Compound; Symmetry; Case; Theory; Remark; Result
Ga4HgP4Se; R3m; selenium-site vacancy; r²SCAN with HSE06 band edges; further charges may be stable; "0–0 transition energy for electron capture starting from charge state -1 0.85 eV; Franck–Condon relaxation energy on electron trapping by the -1 charge state 0.84 eV; mean phonon energy ħω for electron capture at q = -1 12 meV; lower-bound estimate of the Huang–Rhys parameter S for electron trapping in charge state -1 70.7; classical electron capture barrier ΔEb (initial charge -1) 0.00 eV"
monoclinic gallium sesquioxide; -; sulfur incorporated on the oxygen sublattice, Wyck. 4i, x/a = 0.16, y/b = 0, z/c = 0.61; r²SCAN with HSE06 band edges; further charges may be stable; "0–0 transition energy for electron capture starting from charge state +2 2.48 eV; Franck–Condon relaxation energy on electron trapping by the +2 charge state 2.39 eV; mean phonon energy ħω for electron capture at q = +2 34 meV; lower-bound estimate of the Huang–Rhys parameter S for electron trapping in charge state +2 69.8; classical electron capture barrier ΔEb (initial charge +2) 0.00 eV"